First-principles data

trigonal CdBe$_4$Te$_5$ in P3m1 by DFT (PBEsol) -> V/N 24.3 Å³/atom
tetragonal BiGd$_2$O$_2$ in I4/mmm by HSE12s -> calculated E$_g$ 0.00 eV
TiCoNi4Al8 in P2/m by r2SCAN meta-GGA -> magnetization M 0.13 μB/atom
cubic NbCu in Pm$\bar{3}$m, at the lattice parameters of CuHf by DFT (PBEsol) -> calculated E$_g$ 0.00 eV
orthorhombic WZr$_2$Ge$_6$ in C222 by WC -> electronic density of states near the Fermi level (within about 0.2 eV) 0.273 states/eV per atom
V5Ta3 in P4/mmm by OFR2 -> calculated E$_g$ 0.00 eV
Ta2SnS6 in P1, Cm order by SevenNet-l3i5 (machine-learned potential) (remark: doubtful: it includes the strain energy of another functional's geometry) -> total energy with respect to the C2/m-ordered phase -1.785 meV atom⁻¹
tetragonal Al$_5$Co$_2$Ta in I4/mmm by HISS+SOC -> calculated E$_g$ 0.00 eV
orthorhombic CoIr$_2$W in Amm2 by DFT (PBEsol) -> electronic density of states near the Fermi level (within about 0.2 eV) 0.667 states/eV per atom, spin polarisation in the vicinity of the Fermi level 2.46 %, polycrystalline shear modulus in the Voigt-Reuss-Hill approximation 184.3 GPa, modulus of elasticity (Hill average) 470.5 GPa, maximum spin magnetic moment on a single atom 0.536 μB, Poisson's ratio (Voigt–Reuss–Hill average) 0.276
monoclinic Na$_2$GeBr$_3$Cl$_2$I in Cm by PET-OMat-S (machine-learned potential) -> formation energy from the elements -1.11 eV atom⁻¹
monoclinic Al$_5$Cu$_2$AgNi$_2$ in C2/m, -1.2% (010) biaxial strain by r2SCAN meta-GGA -> maximum first-shell Ni–neighbour separation r$_{max}$ 2.723 Å, strain along the (010) plane normal 0.709 %
tetragonal La$_2$Ba$_2$O$_5$ in P4/mmm by HSE06+BSE -> BSE refractive index at 589 nm 2.095